With r2SCAN+rVV10, we obtain for a free-standing (010) slab of monoclinic (P21/c) Hf$_{0.5}$Zr$_{0.5}$O$_{2}$ with 3 cation layers (Hf and Zr ordered on alternating planes, unpassivated) (remark: not checked against measurements; it may have no barrier to the lower form; only metastable) a surface excess stress parallel to the cell edge of length 5.11 Å (positive values indicate tension) of -1.76 N/m, a surface stress f$_{⊥}$ (perpendicular to the 5.11 Å cell edge, positive for tension) of 1.25 N/m and an absolute off-diagonal component of the surface stress tensor, with one axis along the 5.11 Å cell edge of 1.34 N/m. With RPBE//rev-vdW-DF2, we obtain for the reaction Al(CH3)Br2* → Al(CH3)Br* + Br* on Mo(111) (remark: this method puts whole depositions too far uphill) an energy of reaction with all species adsorbed separately of -0.29 eV. With r2SCAN on r2SCAN+rVV10 geometries, we obtain for a C atom (in C3H7Cl2Si; bonded to 2 H, C and Si) of reacted Si(nPr)Cl3 (split into C3H7Cl2Si (on Cu) and Cl (on Cu)) on bare Cu(111) surface (surface concentration Γ = 1.14 nm⁻²) (remark: other products may be lower) a ground-state Bader charge of C of -0.68 e, a Bader charge on C in the core-hole state, including the charge of the hole of -1.37 e and an increase in the adsorbate's Bader electron population with the core hole (an overestimate of the charge transfer) of 0.62. Calculations on aqueous [Al(OH)3-OSi(OH)3]⁻ (reactant state, dash marks the bond to be attacked) with B3LYP-D4/C-PCM (remark: continuum solvation is poor at so high a charge) yield an internuclear distance of the scissile Al–O bond to the leaving group of 1.773 Å. Calculations on a surface O atom (bonded to 2 Si, and to Al of the adsorbate; 1.5 Å below the adsorbate-free surface's top heavy atom) beside intact adsorbed AlEt3 on amorphous SiO$_{2}$ with 4.1 Si-CH$_{3}$ groups/nm² (surface concentration Γ = 0.69 nm⁻²) with r2SCAN on r2SCAN+rVV10 geometries (remark: one small patch, and a learned potential made the glass; at best metastable, as a reacted form is lower) yield a ground-state Bader charge of O of -1.66 e and a Bader charge on O in the core-hole state, including the charge of the hole of -0.95 e. With HSE06 on r2SCAN geometries, we obtain for an H atom (of a hydroxyl; nearest O at 0.969 and 2.45 Å; its O has Zn at 2.25 Å (which has 5 O), In at 2.33 Å (6 O), In at 2.48 Å (5 O)) at interstitial H (charge +1; as a hydroxyl; nearest metals Zn at 2.6 Å, In at 2.8 Å, Zn at 2.8 Å, In at 2.9 Å and Ga at 3.0 Å) in a-In–Ga–Zn–O with cation ratio In:Ga:Zn = 5:1:3 (remark: such values missed their lab check, which had only other elements; a learned potential made the glass; includes a lasting rearrangement of the glass) a nuclear quadrupole coupling constant C_Q of ²H of 0.299 MHz and an electric field gradient asymmetry parameter of 0.02. With r²SCAN, we obtain for the coincidence interface of tetragonal MoSi2(110) with Si-terminated 3C-SiC(111) (periodic interface cell with 4:9 surface cells, 0.1° between the lattices, SiC strain -2% × -2.3%) (remark: not checked against measurements; an idealized interface) a work of separation on the MoSi$_{2}$ side of the interface, with the MoSi$_{2}$ interfacial layer left behind of 4.05 J m⁻². With one-shot HSE06 on r2SCAN+rVV10 orbitals and geometries, we obtain for a free-standing (011) slab of monoclinic (P21/c) ZrO$_{2}$ with 8 cation layers (after adsorption of 4 H$_{2}$O per 38 Å² on each of the two surfaces) (remark: this method missed its lab check; some molecules are loosely bound and turn easily; sensitive to the arrangement of H; the k-mesh can miss a band edge) an ionization energy from the bulk VBM averaged over both surfaces of 6.07 eV.